| Formula | Space group | System | Theory | Remark | Result |
|---|---|---|---|---|---|
| orthorhombic copper germanate | Pmma | copper-site cobalt, 1 out of 6 | PBEsol+DMFT | not the ground state | highest long-lived on-site d-electron moment in the paramagnetic (PM) phase 2.876 μB; instantaneous d-shell moment (maximum over sites) 2.901 μB |
| NiCuC₄N₄ | - | neutral vacancy on the carbon sublattice in a sheet, calculated in a cell of 20 atoms | PBEsol+DMFT | - | highest long-lived on-site d-electron moment in the paramagnetic (PM) phase 0.604 μB; instantaneous d-shell moment (maximum over sites) 0.812 μB |
| Sr2FePtSn6 | Amm2 | - | PBEsol+DMFT | - | highest long-lived on-site d-electron moment in the paramagnetic (PM) phase 0.492 μB; instantaneous d-shell moment (maximum over sites) 1.798 μB; quasiparticle mass enhancement factor m*/mb 1.280 |
| WRhPt | I4mm | - | PBEsol+DMFT | - | highest long-lived on-site d-electron moment in the paramagnetic (PM) phase 0.105 μB; instantaneous d-shell moment (maximum over sites) 1.264 μB; quasiparticle mass enhancement factor m*/mb 1.063 |
| FeRh₂Al₃ | P4/mmm | - | PBEsol+DMFT | - | highest long-lived on-site d-electron moment in the paramagnetic (PM) phase 0.426 μB; instantaneous d-shell moment (maximum over sites) 1.663 μB; quasiparticle mass enhancement factor m*/mb 1.443 |
| Li2RhGa | F-43m | - | PBEsol+DMFT | - | highest long-lived on-site d-electron moment in the paramagnetic (PM) phase 0.010 μB; instantaneous d-shell moment (maximum over sites) 1.087 μB; quasiparticle mass enhancement factor m*/mb 1.055 |
| YMn8Fe4 | Immm | Zn substituting for Mn (14-fold site), 1 in 16 | PBEsol+DMFT | - | highest long-lived on-site d-electron moment in the paramagnetic (PM) phase 1.557 μB; instantaneous d-shell moment (maximum over sites) 2.497 μB |
| NaSrRu2O6 | Pmc21 | - | PBEsol+DMFT | - | highest long-lived on-site d-electron moment in the paramagnetic (PM) phase 1.444 μB; instantaneous d-shell moment (maximum over sites) 2.057 μB |